First-principles data

Calculations on Mo<sub>3</sub>TiTe<sub>8</sub> (C2/m) with rev-vdW-DF2 yield a Mo-site bond length averaged over the 6 nearest neighbours of 2.765 Å.